DFT results

Cs2SiTe3 (C2/m) | r2SCAN | volume per atom 48.1 Å³ per atom
rhombohedral Al₂CuHo (No. 166) | r2SCAN | volume per atom 17.6 Å³ per atom
LiNa$_{2}$HSe$_{2}$ (R3m) | PBE | volume per atom 20.8 Å³ per atom
NbO$_{4}$Cl (Cc) | r2SCAN+rVV10 | volume per atom 14.7 Å³ per atom
Mg$_{2}$PBr (R-3m) | r2SCAN+rVV10 | volume per atom 21.3 Å³ per atom
ilmenite-type MgSnO3 (R-3) | HSE06 | volume per atom 11.2 Å³ per atom
LiCuP (I4/mmm) | PBEsol | volume per atom 16.9 Å³ per atom
Al$_{2}$ZnGeO$_{6}$ (R3) | r2SCAN | volume per atom 9.1 Å³ per atom
SnGa$_{3}$K (I4mm) | r2SCAN | volume per atom 24.1 Å³ per atom
Pt$_{2}$ZrLi (P4/mmm) | r2SCAN | volume per atom 16.1 Å³ per atom
RhCoLi$_{2}$S$_{4}$ (P2/m) | r2SCAN | volume per atom 15.0 Å³ per atom
PaSe (R-3m), NSP calculation | r2SCAN | volume per atom 23.6 Å³ per atom
bismuth manganite (R3c) | r2SCAN+rVV10 | volume per atom 12.1 Å³ per atom
In$_{2}$HgS$_{2}$ (P-3m1) | r2SCAN+rVV10 | volume per atom 27.6 Å³ per atom
PtBiS (Imma) | r2SCAN | volume per atom 22.2 Å³ per atom
MgCa$_{2}$AsI$_{3}$ (P3m1) | HSE06+D3 | volume per atom 32.4 Å³ per atom